Calculated properties

EAM (force field) predicts that Ag<sub>8</sub>Fe in #139 (remark: not the ground state; without LO-TO splitting) has a highest-frequency Γ mode without LO–TO splitting of 186 cm-1.
MS0 gives In<sub>2</sub>NBi in #129 an average DOS within approximately ±0.2 eV of the Fermi level of 0.405 states/eV per atom.
MGGAC gives V<sub>3</sub>SnO<sub>8</sub> in #3 ((100) plane strained biaxially by +0.75%) an average DOS within approximately ±0.4 eV of the Fermi level of 0.175 states/eV per atom, a spin polarization around the Fermi energy of 99.99 % and a largest single-site spin moment (m<sub>max</sub>) of 1.153 Bohr magnetons.
CAM-B3LYP predicts that MnN<sub>2</sub>O<sub>2</sub> in #164 has a theoretical bandgap of 6.70 eV.
G0W0+BSE predicts that Pb<sub>2</sub>ZrSnO<sub>6</sub> in #25 has a n(589 nm) with excitonic effects of 2.675.
DFT-PBEsol predicts that LiAg2NbSe4 in P-42m has a formation energy of -0.58 eV atom⁻¹.
DFT (LDA) gives Mn<sub>2</sub>Fe<sub>3</sub>Co<sub>2</sub>Pt in #12 a magnetization M of 2.18 μ_B/atom.
DFT (r2SCAN) predicts that Ac<sub>2</sub>Y<sub>4</sub>O<sub>8</sub>IBr in #139 has a ρ<sub>calc</sub> of 6.088 g/cm3, a mean NN distance of 2.430 Å, a lattice constant a of 5.726 Å, a c lattice constant of 19.04 Å and an avg. NN distance at the Y site (4 neighbors) of 2.197 Å.
DFT-PBEsol predicts that B-type Sc<sub>2</sub>O<sub>3</sub> in #12 has a theoretical bandgap of 3.52 eV. Experiment gives Sc2O3 (Ia-3) a band gap of 6.0 eV (approximate).
MS0 gives PbAu<sub>2</sub>SiSe<sub>4</sub> in #23 a volume per atom of 28.3 Å³/atom.
DFT (r2SCAN) predicts that Bi8O8Te3S in P4/mmm (+1.5% shear strain between [110] and [001]) has a mean NN distance of 2.526 Å, a shortest O–X distance (X in the first shell) of 2.308 Å and a d<sub>max</sub> from O to its first coordination shell of 2.363 Å.
rev-vdW-DF2 gives MnPt<sub>3</sub>Se<sub>8</sub> in #12 a formation energy of -0.38 eV atom⁻¹.